Crystal & Case & Functional & Remark & Result \\
\hline
pristine (100) surface of TiN & reaction Cu(dmap)2 → C10H23CuN2O2* + H* (by C-H scission, with the H going to the surface's N; Cu(dmap)2 = bis(1-dimethylamino-2-propoxo)copper), cell footprint 1.78 nm² & optB88-vdW//r²SCAN+rVV10 & r2SCAN+rVV10 missed its lab check on barriers & transition-state energy referenced to the reactants at infinite separation -2.89 eV \\
OH/4H-SiC(0001) (one OH on every first-layer Si) & reaction Ru(PhEt)(Et-chd) → Ru(PhEt)* + Et-chd (with further changes of bonds; Ru(PhEt)(Et-chd) = (1-ethyl-1,4-cyclohexadiene)(ethylbenzene)ruthenium), cell footprint 0.98 nm² & HSE06-D3(BJ)//r²SCAN+rVV10 & r2SCAN+rVV10 missed its lab check on barriers; a lower path may exist; from a constrained structure, not a true saddle; on the hexagonally stacked one of this polytype's two terraces & transition-state energy referenced to the reactants at infinite separation 1.82 eV \\
Ru(0001), with a quarter layer of O in hcp hollows (2×2) & reaction [C6H6N]H* + Ru(EtCp)2 → [C6H6N]Ru(EtCp)* + EtCpH (Ru(EtCp)2 = bis(ethylcyclopentadienyl)ruthenium) at a full inhibitor layer of aniline (bound by aniline → C6H6N* + ½ H2; 4.0 per nm²), 1.76 nm² cell & optB88-vdW//r²SCAN+rVV10 & not checked against measurements; from a constrained structure, not a true saddle & transition-state energy referenced to the reactants at infinite separation 4.50 eV; activation barrier relative to the adsorbed state 5.35 eV \\
Si0.5Ge0.5(100) with Si-OH and Ge-H on every dimer, zigzagging between the two sides of the row & reaction O-[C3H9Si]* + Hf(NMe2)4 → O-Hf(NMe2)3* + [C3H9Si]NMe2 (Hf(NMe2)4 = tetrakis(dimethylamido)hafnium) at a full inhibitor layer of (dimethylamino)trimethylsilane (bound by SiMe3(NMe2) + H* → SiC3H9* + C2H7N; 3.3 per nm²), less one molecule per cell,, cell footprint 1.22 nm² & optB88-vdW//r²SCAN+rVV10 & not checked against measurements; from a constrained structure, not a true saddle; one random arrangement of the alloy & transition-state energy referenced to the reactants at infinite separation 1.33 eV; activation barrier relative to the adsorbed state 2.39 eV \\
clean Mo(110) surface & reaction MoO2Cl2 → MoOCl2* + O* at a full inhibitor layer of CF3C2H4SH (bound by CF3C2H4SH → C3H4SF3* + ½ H2; 5.9 per nm²), cell footprint 1.54 nm² & rev-vdW-DF2//r²SCAN+rVV10 & not checked against measurements; the top may be a constrained point on the way into the layer & transition-state energy referenced to the reactants at infinite separation 3.94 eV; increase in TS energy caused by the inhibitor, relative to the uninhibited surface, each at its best site 8.58 eV \\
non-crystalline HfO2 with 6.7 surface OH groups per square nanometer & reaction O-H* + ZrCp(NMe2)3 → O-Zr(C5H5)(NMe2)2* + HNMe2 (ZrCp(NMe2)3 = (cyclopentadienyl)tris(dimethylamido)zirconium) at a full inhibitor layer of (dimethylamino)trimethylsilane (bound by SiMe3(NMe2) + H* → SiC3H9* + C2H7N; 2.5 per nm²), less one molecule per cell,, cell footprint 1.19 nm² & optB88-vdW//r²SCAN+rVV10 & not checked against measurements; a higher saddle may lie on the way; an unconfirmed saddle; one patch of a glass that a learned potential made & transition-state energy referenced to the reactants at infinite separation -0.68 eV; activation barrier relative to the adsorbed state 0.76 eV \\
non-crystalline SiO2 with 4.1 surface OH groups per square nanometer & reaction [C6H5O]* + Ru(tmm)(CO)3 → [C6H5O]Ru(tmm)(CO)2* + CO (Ru(tmm)(CO)3 = tricarbonyl(trimethylenemethane)ruthenium) at a full inhibitor layer of phenol (bound by phenol + OH* → C6H5O* + H2O; 4.1 per nm²), cell footprint 1.45 nm² & rev-vdW-DF2//r²SCAN+rVV10 & not checked against measurements; from a constrained structure, not a true saddle; one patch of a glass that a learned potential made; the slab has a lower form & transition-state energy referenced to the reactants at infinite separation 4.27 eV; activation barrier relative to the adsorbed state 4.71 eV \\
clean Cu(111) surface & reaction Ru(EtCp)2 → Ru(EtCp)* + EtCp* (Ru(EtCp)2 = bis(ethylcyclopentadienyl)ruthenium) at a full inhibitor layer of 1,2-ethanedithiol (bound by ethanedithiol → C2H5S2* + ½ H2; 6.1 per nm²), cell footprint 1.48 nm² & r²SCAN+rVV10 & not checked against measurements; a surface atom is drawn up, over an unknown barrier; from a constrained structure, not a true saddle & transition-state energy referenced to the reactants at infinite separation 2.65 eV; activation barrier relative to the adsorbed state 3.39 eV \\
OH-terminated wz-CoO(0001), 5.7 bridge-bonded OH per nm², a model for cobalt's native oxide & reaction Ru(tmm)(CO)3 → Ru(tmm)(CO)2* + CO (Ru(tmm)(CO)3 = tricarbonyl(trimethylenemethane)ruthenium) at a full inhibitor layer of ethanol (bound by EtOH + OH* → C2H5O* + H2O; 5.7 per nm²), cell footprint 1.40 nm² & rev-vdW-DF2//r²SCAN+rVV10 & not checked against measurements; from a constrained structure, not a true saddle; the inhibitors move aside, over an unknown barrier; this method nearly closes the oxide's gap & transition-state energy referenced to the reactants at infinite separation 3.75 eV; activation barrier relative to the adsorbed state 4.05 eV; increase in TS energy caused by the inhibitor, relative to the uninhibited surface, each at its best site 2.84 eV \\
hydroxylated m-ZrO2(-111) surface (4.5 bridging OH/nm²) & reaction Ru(acac)3 → Ru(acac)2* + acac* (Ru(acac)3 = tris(acetylacetonato)ruthenium), cell footprint 1.33 nm² & rev-vdW-DF2//r²SCAN+rVV10 & r2SCAN+rVV10 missed its lab check on barriers & transition-state energy referenced to the reactants at infinite separation -0.07 eV \\
clean W(110) surface & reaction [C4H9S]* + LaCp3 → C5H5* + [C4H9S]La(C5H5)2 (LaCp3 = tris(cyclopentadienyl)lanthanum) at a full inhibitor layer of butanethiol (bound by BuSH → C4H9S* + ½ H2; 6.1 per nm²), less one molecule per cell,, cell footprint 1.48 nm² & r²SCAN+rVV10 & not checked against measurements; from a constrained structure, not a true saddle; the reference layer relaxed to a lower form & transition-state energy referenced to the reactants at infinite separation 3.76 eV; activation barrier relative to the adsorbed state 4.55 eV \\
hydroxylated wurtzite ZnO(0001), with 5.6 bridging OH per nm² & reaction O-[C3H9Si]* + Hf(NMe2)4 → O-Hf(NMe2)3* + [C3H9Si]NMe2 (Hf(NMe2)4 = tetrakis(dimethylamido)hafnium) at a full inhibitor layer of (dimethylamino)trimethylsilane (bound by SiMe3(NMe2) + H* → SiC3H9* + C2H7N; 2.8 per nm²), less one molecule per cell,, 1.44 nm² cell & r²SCAN+rVV10 & not checked against measurements; an unconfirmed saddle; the polar slab has an unscreened field & transition-state energy referenced to the reactants at infinite separation -0.47 eV; activation barrier relative to the adsorbed state 1.47 eV \\